Formula; Case; Method; Remark; Core-level Zr 3d5/2 binding energy (from the vacuum level of the adsorbate-free surface, calibrated to one measured line) [eV]
OH-terminated m-ZrO2(-111) (4.5 bridging OH nm⁻²); "surface Zr atom (bonded to 6 O, and to O of the adsorbate; 1.6 Å below the adsorbate-free surface's top heavy atom; one of 2 alike) beside intact adsorbed Si(OEt)4, adsorbate coverage of 0.75 per nm²"; r2SCAN ΔSCF on r2SCAN+rVV10 geometries; "its lab check passed, but had no case like this; its calibration, in a metal, may not carry over; a bond of the surface opens; less sure for a transition metal in a compound"; 186.21